Y4Co4Ga (C2/m), (010) surface, 6.0 Å film
functional: HSE06 hybrid DFT
calculated E_gap: 0.00 eV

Ba2Au5Ga (I4mm), (100) surface, 16.3 Å film
functional: r2SCAN+SOC
calculated E_gap: 0.00 eV

Mo6TaTi2 (C2/m, No. 12), (100) facet, t_film = 7.7 Å
functional: HISS
calculated E_gap: 0.00 eV

CaGe2P2 (R-3m, No. 166), sheet, 2-layer-thick film
functional: rVV10
calculated E_gap: 0.20 eV

Sb5ScY4, (100) film, thickness ≈ 14 Å, indexed as {310} in the underlying cubic cell, La substituted for the outermost Y
functional: HSE06 hybrid DFT
calculated E_gap: 0.00 eV

CsO3 (P2_1/c, No. 14), (001) facet, t_film = 7.7 Å
functional: HSE06 hybrid DFT
remark: doubtful: the cells may differ in a second way, such as a distortion that only some of them made, so their differences needn't come from the stated change
calculated E_gap: 1.25 eV

TaAu, (101) film, about 12 Å thick ({111} on the underlying cubic axes), with Zr for the outermost Ta
functional: HSE06 hybrid DFT
calculated E_gap: 0.00 eV

Nb3Ti3Zr, (001) film, thickness t ≈ 15 Å (ordered-cell indices)
functional: DFT (PBEsol)
calculated E_gap: 0.00 eV

HgLiTe2Tl (C2/m, No. 12), (001) facet, t_film = 9.1 Å
functional: HISS
calculated E_gap: 2.11 eV

GaPt3Sc4 (R-3m, No. 166)
functional: DFT (PBEsol)
calculated E_gap: 0.00 eV

CdZnS2 (Pmn21), (110) surface, 6.8 Å film
functional: HSE06 hybrid DFT
calculated E_gap: 2.96 eV

AgInSrY (I-4m2, No. 119)
functional: HSE12
calculated E_gap: 0.00 eV

gamma-As2Rh2Sr, (100) facet, t_film = 4.0 Å
functional: HSE06 hybrid DFT
calculated E_gap: 0.00 eV

Sr2LaF8 (Immm), (001) surface, 12.1 Å film
functional: DFT (PBEsol)
calculated E_gap: 0.00 eV

BaSSe2 (P-42_1m, No. 113), (100) facet, t_film = 10.6 Å
functional: HSE06 hybrid DFT
calculated E_gap: 2.01 eV

InSb2Zr (Amm2, No. 38)
functional: DFT (PBEsol)
calculated E_gap: 0.00 eV